B2CSe (R3m) was studied in r²SCAN+rVV10 (remark: doubtful), where its electron effective mass m* equals 0.50 m_e.

Within PBE, InGaScAlO6 (Cm) is found to have an electron effective mass m* of 0.33 m_e.

Within PBEsol, La3ScCo4Te4 (P-43m) is found to have an electron effective mass m* of 0.64 m_e.

Within LDA, MgPb2Br6 (P-31m) is found to have an electron effective mass m* of 0.33 m_e.

Within r²SCAN, Al4PAs2Sb (P-42m) is found to have an electron effective mass m* of 0.22 m_e.

Within PBEsol+D3(BJ), BiSbSe2Te (R3m) is found to have an electron effective mass m* of 0.12 m_e.

Within PBE, Li6CdCl8 (Fm-3m) is found to have an electron effective mass m* of 0.49 m_e.

Within PBEsol, Al5InSbAs4P (Cm) is found to have an electron effective mass m* of 0.15 m_e.

Cs2Pb2I3ClBr2 (Fmmm) was studied in PBEsol, where its electron effective mass m* equals 0.16 m_e.

Within PBE, RbSrCl3 (Cmcm) is found to have an electron effective mass m* of 0.43 m_e.

Within r²SCAN, In2ScGaAl4O12 (P1) is found to have an electron effective mass m* of 0.37 m_e.

Within PBEsol, HfZrGeSiO8 (I-4) is found to have an electron effective mass m* of 1.52 m_e.

Al3In3P4As2 (Cm) was studied in LAK (remark: doubtful), where its electron effective mass m* equals 0.39 m_e.

Within r²SCAN, TlGaTeSe (Ima2) is found to have an electron effective mass m* of 0.41 m_e.

Within BLYP, MgGeCSe (Pmm2) (remark: doubtful) is found to have an electron effective mass m* of 0.38 m_e.

Hf2SiGeO8 (P-1) was studied in LDA, where its electron effective mass m* equals 0.78 m_e.

Pb2ZrHfO6 (P4mm) was studied in RPBE, where its electron effective mass m* equals 0.33 m_e.

Within r²SCAN+D3(BJ), an isolated sheet of GaSe (gallium(II) selenide) (C2/m) (1-layer-thick film) is found to have an electron effective mass m* of 0.27 m_e.

Within PBE+D3(BJ), ordered Mg0.5Zn0.5Cl2 (P2/m) is found to have an electron effective mass m* of 0.47 m_e.

Within PBEsol, ordered Al0.8Ga0.2As (Cm) is found to have an electron effective mass m* of 0.09 m_e.

Al2ZrO5 (Cmcm) was studied in r²SCAN, where its electron effective mass m* equals 1.45 m_e.

YSc2AlN4 (Pmm2) was studied in LDA (remark: doubtful: the gap is so narrow that the bands may be inverted), where its electron effective mass m* equals 0.17 m_e.

Within AM05, ZnSiO3 (zinc metasilicate) (C2/m) is found to have an electron effective mass m* of 0.31 m_e.

Within LDA, SbAs7S12 (Pm) is found to have an electron effective mass m* of 0.36 m_e.

Within rVV10, Mg2SnSiN4 (Pc) is found to have an electron effective mass m* of 0.26 m_e.

YScTa2O8 (P1) was studied in PBEsol (remark: doubtful), where its electron effective mass m* equals 2.09 m_e.

Within PBEsol, ScLa2FeO6 (R-3) (remark: not the ground state; doubtful) is found to have an electron effective mass m* of 1.65 m_e.

Cd2HgZnS4 (Amm2) was studied in PBEsol, where its electron effective mass m* equals 0.08 m_e.

Within PBE, Al2InGa5As8 (Cm) is found to have an electron effective mass m* of 0.03 m_e.

MgHgZnTe3 (P3m1) was studied in PBE, where its electron effective mass m* equals 0.05 m_e.

Ag5Cl3IBr (Imm2) was studied in GFN1-xTB (tight binding), where its electron effective mass m* equals 0.60 m_e.

Within GLLB-SC, Zn2GeSiN4 (Pc) is found to have an electron effective mass m* of 0.25 m_e.